Relaxed structures from a DFT study of HI adsorbed on Ni/Si-terminated NiSi(111) precovered with 6.0 I per nm²

They can include metastable forms and reference structures, such as a clean host or a free molecule. Learned potentials proposed many of the starting structures, and made any amorphous part.

A slab (HI8Ni42Si48), relaxed in rev-vdW-DF2 with the first 51 atoms held:
99
Lattice="12.2077 0 0 -3.6401 9.4845 0 0 0 27.5" pbc="T T F"
Si 10.925 0.632 6
Si 5.643 3.794 6
Si 0.36 6.955 6
Ni 10.224 2.833 6.214
Ni 4.942 5.995 6.214
Ni -0.341 9.156 6.214
Si 5.426 0.475 6.349
Si 0.144 3.637 6.349
Si 7.069 6.798 6.349
Si 1.746 1.488 6.425
Si 8.671 4.65 6.425
Si 3.389 7.811 6.425
Ni 3.874 2.291 6.56
Ni -1.409 5.453 6.56
Ni 5.516 8.614 6.56
Si 8.455 1.331 6.774
Si 3.172 4.492 6.774
Si -2.11 7.654 6.774
Ni 6.365 2.25 7.511
Ni 1.083 5.412 7.511
Ni 8.008 8.573 7.511
Ni -0.119 1.743 7.78
Ni 6.806 4.905 7.78
Ni 1.523 8.066 7.78
Si 9.998 2.662 8.517
Si 4.716 5.824 8.517
Si -0.567 8.985 8.517
Ni 2.372 1.702 8.731
Ni 9.297 4.863 8.731
Ni 4.015 8.025 8.731
Si 6.102 0.357 8.942
Si 4.499 2.505 8.866
Si 0.82 3.518 8.942
Si -0.783 5.667 8.866
Si 7.745 6.68 8.942
Si 6.142 8.828 8.866
Ni 8.229 1.16 9.077
Ni 2.947 4.321 9.077
Ni -2.336 7.483 9.077
Si 0.603 0.2 9.291
Si 7.528 3.361 9.291
Si 2.246 6.522 9.291
Ni 10.721 1.119 10.028
Ni 5.438 4.28 10.028
Ni 0.156 7.441 10.028
Ni 4.236 0.612 10.296
Ni -1.046 3.773 10.296
Ni 5.879 6.934 10.296
Si 2.147 1.531 11.033
Si 9.072 4.692 11.033
Si 3.789 7.854 11.033
Ni 6.724 0.582 11.245
Ni 8.355 6.911 11.197
Ni 1.413 3.713 11.25
Si 8.864 1.416 11.383
Si 5.151 2.4 11.394
Si 3.567 4.532 11.406
Si -1.714 7.695 11.396
Si 6.801 8.717 11.434
Si -0.114 5.545 11.456
Ni 2.043 6.314 11.533
Ni 7.304 3.207 11.6
Ni -3.255 9.483 11.565
Si -0.368 2.229 11.829
Si 6.615 5.404 11.79
Si 1.323 8.531 11.817
Ni 9.745 3.187 12.675
Ni 4.452 6.28 12.691
Ni -0.845 9.467 12.669
Ni 3.264 2.676 12.827
Ni -2.009 5.82 12.837
Ni 4.932 8.961 12.808
Si 8.146 6.611 13.534
Si 6.557 0.298 13.585
Ni 5.727 2.511 13.574
Ni 0.515 5.76 13.638
Ni 7.404 8.88 13.623
Si 1.258 3.525 13.651
Si 0.927 0.461 13.848
Si 2.573 6.603 13.876
Si 9.43 1.221 14.003
Si 7.825 3.082 14.009
Ni 6.408 5.029 13.977
Si -1.008 7.49 13.976
Ni -0.598 2.05 14.093
Si 4.226 4.295 14.141
Ni 1.115 8.307 14.068
Si 4.179 1.053 14.184
Si -1.101 4.306 14.327
Si 5.79 7.334 14.272
I -2.507 8.313 16.091
I 7.477 4.347 16.301
I 10.522 1.389 16.42
I 4.589 0.106 16.529
I 3.318 4.022 16.562
I 4.979 7.568 16.641
I -0.828 5.028 16.751
H 2.417 5.959 18.157
I 1.858 6.873 19.411

A slab (HI8Ni42Si48), relaxed in rev-vdW-DF2 with the first 51 atoms held:
99
Lattice="12.2077 0 0 -3.6401 9.4845 0 0 0 27.5" pbc="T T F"
Si 10.925 0.632 6
Si 5.643 3.794 6
Si 0.36 6.955 6
Ni 10.224 2.833 6.214
Ni 4.942 5.995 6.214
Ni -0.341 9.156 6.214
Si 5.426 0.475 6.349
Si 0.144 3.637 6.349
Si 7.069 6.798 6.349
Si 1.746 1.488 6.425
Si 8.671 4.65 6.425
Si 3.389 7.811 6.425
Ni 3.874 2.291 6.56
Ni -1.409 5.453 6.56
Ni 5.516 8.614 6.56
Si 8.455 1.331 6.774
Si 3.172 4.492 6.774
Si -2.11 7.654 6.774
Ni 6.365 2.25 7.511
Ni 1.083 5.412 7.511
Ni 8.008 8.573 7.511
Ni -0.119 1.743 7.78
Ni 6.806 4.905 7.78
Ni 1.523 8.066 7.78
Si 9.998 2.662 8.517
Si 4.716 5.824 8.517
Si -0.567 8.985 8.517
Ni 2.372 1.702 8.731
Ni 9.297 4.863 8.731
Ni 4.015 8.025 8.731
Si 6.102 0.357 8.942
Si 4.499 2.505 8.866
Si 0.82 3.518 8.942
Si -0.783 5.667 8.866
Si 7.745 6.68 8.942
Si 6.142 8.828 8.866
Ni 8.229 1.16 9.077
Ni 2.947 4.321 9.077
Ni -2.336 7.483 9.077
Si 0.603 0.2 9.291
Si 7.528 3.361 9.291
Si 2.246 6.522 9.291
Ni 10.721 1.119 10.028
Ni 5.438 4.28 10.028
Ni 0.156 7.441 10.028
Ni 4.236 0.612 10.296
Ni -1.046 3.773 10.296
Ni 5.879 6.934 10.296
Si 2.147 1.531 11.033
Si 9.072 4.692 11.033
Si 3.789 7.854 11.033
Ni 6.697 0.552 11.249
Ni 1.43 3.75 11.196
Ni 8.366 6.906 11.247
Si 8.851 1.371 11.407
Si 3.57 4.532 11.397
Si -0.124 5.556 11.434
Si -1.7 7.739 11.382
Si 6.793 8.724 11.392
Si 5.17 2.383 11.454
Ni 7.327 3.152 11.532
Ni 0.379 0.045 11.598
Ni 2.028 6.32 11.565
Si -0.31 2.243 11.789
Si 6.607 5.369 11.817
Si 1.277 8.552 11.829
Ni 2.822 0.025 12.674
Ni 9.735 3.117 12.698
Ni 4.439 6.305 12.667
Ni 3.277 2.655 12.836
Ni -1.991 5.8 12.808
Ni 4.908 8.998 12.827
Si 1.223 3.447 13.533
Ni 5.802 2.601 13.636
Ni 0.481 5.716 13.622
Si 8.203 6.619 13.588
Ni 7.374 8.831 13.571
Si 6.543 0.365 13.65
Si 2.57 6.784 13.847
Si 7.856 3.456 13.873
Ni -0.512 1.869 13.978
Si 4.274 4.327 13.976
Si -1.136 7.545 14.005
Si -2.739 9.41 14.005
Si 9.518 1.127 14.134
Ni 6.394 5.151 14.07
Ni 1.049 8.374 14.093
Si 5.825 7.377 14.178
Si 4.188 1.147 14.329
Si -1.136 4.175 14.275
I 2.777 5.141 16.082
I 0.558 1.185 16.302
I -0.055 7.704 16.406
I 6.219 6.453 16.542
I 8.621 0.948 16.557
I 10.27 4.419 16.649
I 4.457 1.857 16.762
H 3.508 8.652 17.911
I 2.876 7.94 19.253

A slab (HI8Ni42Si48), relaxed in rev-vdW-DF2 with the first 51 atoms held:
99
Lattice="12.2077 0 0 -3.6401 9.4845 0 0 0 27.5" pbc="T T F"
Si 10.925 0.632 6
Si 5.643 3.794 6
Si 0.36 6.955 6
Ni 10.224 2.833 6.214
Ni 4.942 5.995 6.214
Ni -0.341 9.156 6.214
Si 5.426 0.475 6.349
Si 0.144 3.637 6.349
Si 7.069 6.798 6.349
Si 1.746 1.488 6.425
Si 8.671 4.65 6.425
Si 3.389 7.811 6.425
Ni 3.874 2.291 6.56
Ni -1.409 5.453 6.56
Ni 5.516 8.614 6.56
Si 8.455 1.331 6.774
Si 3.172 4.492 6.774
Si -2.11 7.654 6.774
Ni 6.365 2.25 7.511
Ni 1.083 5.412 7.511
Ni 8.008 8.573 7.511
Ni -0.119 1.743 7.78
Ni 6.806 4.905 7.78
Ni 1.523 8.066 7.78
Si 9.998 2.662 8.517
Si 4.716 5.824 8.517
Si -0.567 8.985 8.517
Ni 2.372 1.702 8.731
Ni 9.297 4.863 8.731
Ni 4.015 8.025 8.731
Si 6.102 0.357 8.942
Si 4.499 2.505 8.866
Si 0.82 3.518 8.942
Si -0.783 5.667 8.866
Si 7.745 6.68 8.942
Si 6.142 8.828 8.866
Ni 8.229 1.16 9.077
Ni 2.947 4.321 9.077
Ni -2.336 7.483 9.077
Si 0.603 0.2 9.291
Si 7.528 3.361 9.291
Si 2.246 6.522 9.291
Ni 10.721 1.119 10.028
Ni 5.438 4.28 10.028
Ni 0.156 7.441 10.028
Ni 4.236 0.612 10.296
Ni -1.046 3.773 10.296
Ni 5.879 6.934 10.296
Si 2.147 1.531 11.033
Si 9.072 4.692 11.033
Si 3.789 7.854 11.033
Ni 6.733 0.596 11.186
Ni 1.429 3.737 11.303
Ni 8.337 6.889 11.25
Si 8.871 1.39 11.413
Si 5.158 2.393 11.424
Si 3.578 4.562 11.394
Si -0.119 5.558 11.38
Si -1.714 7.705 11.393
Si 6.803 8.711 11.408
Ni -3.241 9.483 11.531
Ni 7.314 3.152 11.552
Ni 2.026 6.366 11.622
Si 6.561 5.378 11.828
Si 1.368 8.573 11.764
Si -0.341 2.227 11.871
Ni 9.741 3.146 12.72
Ni 4.475 6.335 12.655
Ni -0.794 9.467 12.666
Ni 3.293 2.619 12.835
Ni -2.004 5.798 12.77
Ni 4.936 8.978 12.813
Si 6.55 0.299 13.521
Ni 5.774 2.56 13.595
Ni 0.449 5.604 13.581
Si 8.178 6.602 13.618
Ni 7.473 8.906 13.56
Si 1.258 3.437 13.665
Si 0.956 0.417 13.81
Si 7.843 3.608 13.843
Si -0.915 7.442 13.883
Si 9.569 1.145 13.986
Si 4.168 4.361 14.015
Si 2.555 6.167 14.021
Ni 1.228 8.162 13.953
Ni 6.325 5.2 14.105
Ni -0.549 2.026 14.211
Si 4.231 0.985 14.267
Si -1.228 4.298 14.348
Si 5.869 7.467 14.275
I -2.273 8.219 15.992
I 8.043 1.904 16.103
I 2.164 7.385 16.328
I 5.322 4.638 16.451
I 3.868 1.259 16.747
I 10.313 4.919 16.72
H 10.932 0.298 16.89
I -0.277 1.774 16.884
I 6.017 8.122 16.864

A slab (HI8Ni42Si48), relaxed in rev-vdW-DF2 with the first 51 atoms held:
99
Lattice="12.2077 0 0 -3.6401 9.4845 0 0 0 27.5" pbc="T T F"
Si 10.925 0.632 6
Si 5.643 3.794 6
Si 0.36 6.955 6
Ni 10.224 2.833 6.214
Ni 4.942 5.995 6.214
Ni -0.341 9.156 6.214
Si 5.426 0.475 6.349
Si 0.144 3.637 6.349
Si 7.069 6.798 6.349
Si 1.746 1.488 6.425
Si 8.671 4.65 6.425
Si 3.389 7.811 6.425
Ni 3.874 2.291 6.56
Ni -1.409 5.453 6.56
Ni 5.516 8.614 6.56
Si 8.455 1.331 6.774
Si 3.172 4.492 6.774
Si -2.11 7.654 6.774
Ni 6.365 2.25 7.511
Ni 1.083 5.412 7.511
Ni 8.008 8.573 7.511
Ni -0.119 1.743 7.78
Ni 6.806 4.905 7.78
Ni 1.523 8.066 7.78
Si 9.998 2.662 8.517
Si 4.716 5.824 8.517
Si -0.567 8.985 8.517
Ni 2.372 1.702 8.731
Ni 9.297 4.863 8.731
Ni 4.015 8.025 8.731
Si 6.102 0.357 8.942
Si 4.499 2.505 8.866
Si 0.82 3.518 8.942
Si -0.783 5.667 8.866
Si 7.745 6.68 8.942
Si 6.142 8.828 8.866
Ni 8.229 1.16 9.077
Ni 2.947 4.321 9.077
Ni -2.336 7.483 9.077
Si 0.603 0.2 9.291
Si 7.528 3.361 9.291
Si 2.246 6.522 9.291
Ni 10.721 1.119 10.028
Ni 5.438 4.28 10.028
Ni 0.156 7.441 10.028
Ni 4.236 0.612 10.296
Ni -1.046 3.773 10.296
Ni 5.879 6.934 10.296
Si 2.147 1.531 11.033
Si 9.072 4.692 11.033
Si 3.789 7.854 11.033
Ni 6.701 0.57 11.228
Ni 1.456 3.746 11.181
Ni 8.352 6.906 11.26
Si 8.854 1.385 11.4
Si 5.152 2.389 11.42
Si 3.594 4.538 11.421
Si -1.714 7.699 11.403
Si 6.805 8.719 11.403
Ni 7.314 3.145 11.53
Si -0.108 5.546 11.46
Ni 2.042 6.308 11.535
Ni 0.376 0.049 11.638
Si -0.282 2.257 11.773
Si 6.596 5.385 11.848
Si 1.298 8.531 11.822
Ni -0.832 9.483 12.624
Ni 9.725 3.138 12.717
Ni 4.426 6.28 12.721
Ni 3.284 2.678 12.834
Ni -2.012 5.768 12.817
Ni 4.919 8.968 12.774
Si 1.297 3.571 13.543
Si 6.542 0.273 13.582
Ni 5.782 2.537 13.602
Ni 7.34 8.771 13.628
Ni 0.471 5.759 13.664
Si 8.192 6.616 13.694
Si 7.815 3.462 13.877
Si 2.533 6.647 13.874
Si 9.611 1.133 13.961
Ni -0.431 1.889 13.961
Si -1.099 7.511 13.99
Si -2.742 9.308 14.044
Ni 6.364 5.167 14.093
Ni 1.047 8.305 14.051
Si 4.188 1.065 14.177
Si 4.254 4.271 14.192
Si -1.054 4.166 14.273
Si 5.641 7.416 14.341
I 8.517 1.988 16.213
I 0.454 1.119 16.297
I 7.435 5.628 16.426
I 0.607 9.482 16.516
I 3.397 4.14 16.585
I 4.437 7.855 16.553
I -0.963 4.843 16.699
H 6.432 8.326 18.365
I 7.432 8.615 19.637

A slab (HI8Ni42Si48), relaxed in rev-vdW-DF2 with the first 51 atoms held:
99
Lattice="12.2077 0 0 -3.6401 9.4845 0 0 0 27.5" pbc="T T F"
Si 10.925 0.632 6
Si 5.643 3.794 6
Si 0.36 6.955 6
Ni 10.224 2.833 6.214
Ni 4.942 5.995 6.214
Ni -0.341 9.156 6.214
Si 5.426 0.475 6.349
Si 0.144 3.637 6.349
Si 7.069 6.798 6.349
Si 1.746 1.488 6.425
Si 8.671 4.65 6.425
Si 3.389 7.811 6.425
Ni 3.874 2.291 6.56
Ni -1.409 5.453 6.56
Ni 5.516 8.614 6.56
Si 8.455 1.331 6.774
Si 3.172 4.492 6.774
Si -2.11 7.654 6.774
Ni 6.365 2.25 7.511
Ni 1.083 5.412 7.511
Ni 8.008 8.573 7.511
Ni -0.119 1.743 7.78
Ni 6.806 4.905 7.78
Ni 1.523 8.066 7.78
Si 9.998 2.662 8.517
Si 4.716 5.824 8.517
Si -0.567 8.985 8.517
Ni 2.372 1.702 8.731
Ni 9.297 4.863 8.731
Ni 4.015 8.025 8.731
Si 6.102 0.357 8.942
Si 4.499 2.505 8.866
Si 0.82 3.518 8.942
Si -0.783 5.667 8.866
Si 7.745 6.68 8.942
Si 6.142 8.828 8.866
Ni 8.229 1.16 9.077
Ni 2.947 4.321 9.077
Ni -2.336 7.483 9.077
Si 0.603 0.2 9.291
Si 7.528 3.361 9.291
Si 2.246 6.522 9.291
Ni 10.721 1.119 10.028
Ni 5.438 4.28 10.028
Ni 0.156 7.441 10.028
Ni 4.236 0.612 10.296
Ni -1.046 3.773 10.296
Ni 5.879 6.934 10.296
Si 2.147 1.531 11.033
Si 9.072 4.692 11.033
Si 3.789 7.854 11.033
Ni 6.726 0.583 11.245
Ni 8.355 6.912 11.197
Ni 1.413 3.712 11.252
Si 8.867 1.417 11.383
Si 5.153 2.4 11.392
Si 3.568 4.53 11.408
Si -1.714 7.693 11.396
Si 6.801 8.717 11.434
Si -0.113 5.544 11.453
Ni 2.044 6.312 11.531
Ni 7.306 3.206 11.6
Ni -3.255 9.482 11.567
Si -0.369 2.229 11.83
Si 6.616 5.404 11.791
Si 1.327 8.53 11.815
Ni 9.747 3.188 12.677
Ni 4.451 6.275 12.695
Ni -0.841 9.468 12.662
Ni 3.266 2.674 12.824
Ni -2.005 5.816 12.837
Ni 4.933 8.962 12.806
Si 8.15 6.604 13.535
Si 6.56 0.298 13.584
Ni 5.731 2.51 13.571
Ni 0.519 5.758 13.633
Ni 7.404 8.874 13.625
Si 1.261 3.521 13.657
Si 0.929 0.46 13.846
Si 2.572 6.612 13.871
Si 9.431 1.223 14.003
Si 7.826 3.087 14.011
Ni 6.408 5.031 13.981
Si -1.003 7.49 13.97
Ni -0.596 2.048 14.096
Si 4.232 4.284 14.147
Ni 1.115 8.311 14.067
Si 4.184 1.052 14.177
Si -1.093 4.307 14.333
Si 5.79 7.332 14.267
I -2.493 8.323 16.074
I 7.468 4.347 16.308
I 10.531 1.372 16.423
I 4.594 0.125 16.538
I 3.291 4.06 16.529
I 4.885 7.595 16.632
I -0.86 5.026 16.763
H 6.876 7.313 18.348
I 8.024 7.164 19.524
